Simulation summary

## low-density amorphous InGaZnO4 (4.75 g/cm³), O atom (of those within 4 Å) whose 1s level changes most at an O vacancy (charge 0)
HSE06 ΔSCF on r2SCAN geometries results
remark: not checked against measurements; a learned potential made the glass; some sites aren't minima in HSE06; some sites include a lasting rearrangement of the glass
O 1s ⟨ΔE_b⟩ over 30 sites (zero at the mean O binding energy of the film without defects): -0.20 eV
O 1s binding energy minus its mean over O atoms in the defect-free film, lowest of 30 sites: -1.06 eV
O 1s core-level binding energy shift relative to the O average in the defect-free film (maximum over 30 sites): 0.67 eV
1-standard-deviation spread of the O 1s XPS chemical shift over 30 sites: 0.49 eV
ΔE_B(O 1s) averaged over the 5 sites with a first coordination shell of 2 In and 1 Ga, measured from the mean O value in the film without defects: -0.32 eV
ΔE_B(O 1s) averaged over the 5 sites with a first coordination shell of 2 In and 1 Zn, measured from the mean O value in the film without defects: -0.52 eV